Computed values

Nb3VMo2Si2 in Pmm2 was studied in optB88-vdW (remark: doubtful: it includes the strain energy of another functional's geometry), where its E_f equals -0.31 eV/atom.
Within r²SCAN, H_{i}⁰ in Pd6B in C2/c, #15 (42-atom cell, B-rich) is found to have a formation energy E_f of -0.07 eV.
Ni_{Ta} in TaSi2 (tantalum disilicide) in P3212, #153 (1 in 9) was studied in HSE, where its DOS within ~0.4 eV of EF equals 0.245 states/eV per atom.
Within LDA, CaKAs (100) in P4/nmm, #129 (7.6 Å film) is found to have an E_vac − E_VBM of 3.70 eV.
Within vdW-DF2, Zn_{Cd}⁰ (4-fold site) in ordered Cd1.5Zn0.5SnO4 in Imm2, #44 (28-atom cell, from the pure elements) (remark: doubtful: it includes the strain energy of another functional's geometry) is found to have a formation energy E_f of -1.21 eV.
Within MACE-MPA-0 (machine-learned potential), O_{N} in TiHfN in P3m1, #156 (1 in 9) is found to have an energy of substitution of -1.57 eV.
Within rev-vdW-DF2, NbPtPd4 in Cmmm is found to have a DOS within ~0.4 eV of EF of 0.723 states/eV per atom.
Sr3Y2Pt4 in C2/m was studied in SG4, where its DOS within ~0.4 eV of EF equals 0.562 states/eV per atom.
Within r²SCAN, MoW2SnS8 in Pmm2, #25 is found to have a DOS within ~0.4 eV of EF of 0.187 states/eV per atom.
Within PET-OMAD-S (machine-learned potential), Ta3Si2 in P4/mbm, #127 is found to have a shear modulus (VRH average) of 112.7 GPa, a VRH-averaged elastic modulus E of 285.5 GPa, an elastic stiffness c11 of 361.3 GPa, an elastic stiffness c12 of 133.4 GPa, an elastic stiffness c13 of 139.7 GPa and an elastic stiffness c33 of 293.3 GPa.
Within GGA-PBEsol, Ga3In2AlAs2Sb4 in C222, #21 (remark: doubtful: the cell and its end members may not have kept one structure) is found to have a mixing enthalpy with respect to C222 In3Ga3As2Sb4 and C222 Al3Ga3As2Sb4 of 8.877 meV atom⁻¹.
YRh4Ga6 in P-6m2 was studied in optB88-vdW, where its DOS within ~0.4 eV of EF equals 0.405 states/eV per atom.